WC run on Co1 Ge1 Mn1 V1 (#99) finished: computed electronic band gap = 0.0 eV
SevenNet-l3i5 (machine-learned potential) run on Al6 Co6 Ti1 (#71), -2% (001) biaxial strain finished: V/N = 13 Å³/atom
DFT-PBEsol run on S1 Se5 Sn5 (#8) finished: density = 5.843 g cm⁻³, avg. NN distance r_NN = 2.813 Å, unit-cell edge length a = 7.107 Å, length of lattice vector b = 12.20 Å, lattice constant c = 7.102 Å, β (conventional cell) = 109.6 deg
AM05 run on N3 Ti2 Y1 (#139), in the unit cell of YZr2N3 finished: average DOS within approximately ±0.2 eV of the Fermi level = 0.460 states/eV per atom
DFT-PBEsol run on lutetium niobate (LuNbO4) (#141) finished: orientationally averaged effective hole mass (harmonic average) = 1.449 m_e, median of the optical transition energies = 8.033 eV
DFT-PBEsol run on As2 Ca4 Cd1 Mg1 P2 (#8), (001)-plane biaxial strain: +1%, cell clamped out of plane finished: orientationally averaged effective hole mass (harmonic average) = 1.041 m_e, E_strain = 1.807 meV per atom, avg. in-plane stress (+ = tension) = 1.307 GPa
DFT-PBEsol run on Ag1 Co4 Fe1 (#25) (remark: without LO-TO splitting) finished: highest Γ-point phonon frequency = 272 1/cm
r2SCAN+D3(BJ) run on NbMoSe4 (R3m), at 4 GPa finished: V/N = 20 Å³/atom
DFT (r2SCAN) run on Al5 Cu3 Ir1 Ni1 (#99) finished: V/N = 13 Å³/atom
evGW@r2SCAN run on Ag2 Ge1 Hg1 Se2 Te2 (#1) (remark: doubtful) finished: computed electronic band gap = 0.8 eV
MACE-MPA-0 (machine-learned potential) run on Ca2 Ga1 Ir1 O6 (#12) finished: Voigt–Reuss–Hill shear modulus = 44.93 GPa, E_VRH = 122.4 GPa, ν_H = 0.362, longitudinal sound velocity v_l (polycrystalline) = 5.791 km s⁻¹, polycrystalline transverse sound velocity = 2.690 km s⁻¹, θ_D^el = 397.1 K
HLE16 run on Cd1 Cl6 K2 Sn1 (#146) finished: CBM effective mass = 0.53 m_e